{"formula": "zinc metastannate", "sg": "Amm2, no. 38", "case": "same cell size and shape as ZnGeO3", "xc": "DFT-HSE06", "lowest zone-center optical phonon frequency (negative if imaginary) [cm-1]": -159.6}